Within HSE06 on r2SCAN geometries, an In atom (with a share of the trapped electrons; neighbours O at 2.04, 2.18, 2.23, 2.34 and 2.59 Å; nearest metal Zn at 2.65 Å; 2.31 Å from the defect) at an O vacancy (charge 0; the missing O was bonded to 1 In, 1 Ga and 2 Zn; nearest metals Zn at 1.4 Å, Zn at 1.7 Å, In at 2.3 Å, Ga at 2.7 Å and Ga at 3.1 Å) in amorphous InGaZnO4 (cooled at 3 K/ps) (remark: such values missed their lab check, which had only other elements; a learned potential made the glass; includes a lasting rearrangement of the glass; the sign means little, as η is near 1) is found to have a quadrupole coupling C_Q of ¹¹⁵In of 385 MHz and a field-gradient asymmetry η of 0.92.